Simulation summary

LDA predicts that a 2D sheet of SnSTe has a density of states within about 0.2 eV of the Fermi energy of 0.208 states/eV per atom.

PBE gives Ta$_{2}$PbSiGe$_{4}$ (#111) ((001) in-plane biaxial strain of -2%) a density of states within about 0.2 eV of the Fermi energy of 0.680 states/eV per atom, a strain energy E$_{s}$ of 2.951 meV atom⁻¹ and a ⟨σ$_{∥}$⟩ (tension positive) of -0.867 GPa.

LDA gives MoSi$_{3}$C$_{4}$ (#156) a density of states within about 0.2 eV of the Fermi energy of 0.258 states/eV per atom.

PBEsol gives rock-salt LaS (#225) a density of states within about 0.2 eV of the Fermi energy of 0.531 states/eV per atom, an avg. Fermi velocity v$_{F}$ of 7.451 10⁵ m/s, a free-carrier plasma energy averaged over all directions of 5.970 eV and a mean ρ$_{0}$ × λ over crystal directions of 10.95 10⁻¹⁶ Ω m².

PBEsol predicts that HfZrCN (P21/m) (+3.38% shear strain between [100] and [010]) has a density of states within about 0.2 eV of the Fermi energy of 0.257 states/eV per atom, a strain energy E$_{s}$ of 8.035 meV atom⁻¹ and a shear component of the stress tensor of 6.327 GPa.

rSCAN predicts that NiAl$_{3}$ (#166) has a density of states within about 0.2 eV of the Fermi energy of 0.280 states/eV per atom and an avg. Fermi velocity v$_{F}$ of 7.303 10⁵ m/s.

LDA gives Li$_{3}$Cr$_{2}$Zn$_{3}$ (#99) a density of states within about 0.2 eV of the Fermi energy of 0.544 states/eV per atom, a degree of spin polarisation around E$_{F}$ of -18.09 % and a highest spin moment of any atom of 3.778 μB.

PBE gives Ti$_{4}$C$_{3}$N (#221) a density of states within about 0.2 eV of the Fermi energy of 0.226 states/eV per atom.